Computed values

With PBEsol ΔSCF on r2SCAN geometries, we obtain for a Si self-interstitial in 4H-CSi (4H polytype, charge +2, atom: C with 5 Si at 1.86 to 2.05 Å, 1.9 Å from the defect) (remark: such values missed their lab check) a C 1s core-level shift relative to the same site in the perfect crystal of 1.89 eV and a C 1s core-level binding energy shift relative to the average over C sites in the perfect crystal of 1.87 eV.
With HSE06 (partly with r2SCAN force constants) + T-matrix and Boltzmann transport, we obtain for Al-site Gd in wurtzite AlN (#186) (isotropic average, with 1e20 neutral defects per cm³) (remark: the same calculation in r2SCAN missed its lab check) a relative reduction in κ_ph (300 K) of 67 % and an extra thermal resistivity at T = 300 K of 5.9 m K/kW.
Calculations on hexafluorobutadiene adsorbed on Ir(111), with a quarter layer of O in fcc hollows (2×2) (coverage 0.98 per nm², intact) with rev-vdW-DF2 (remark: at best metastable, as a reacted form is lower in r2SCAN+rVV10; a bond of the surface opens) yield a shortest bond from adsorbate C to surface O of 1.30 Å.
Calculations on gaseous TiF3(NH2)⁻ (doublet, anion of: amidotrifluorotitanium) with ωB97X-D3(BJ) yield an energy of zero-point vibrations of 0.792 eV, a lowest vibrational frequency in the harmonic approximation of 34 cm⁻¹ and a largest harmonic wavenumber of 3626 cm⁻¹.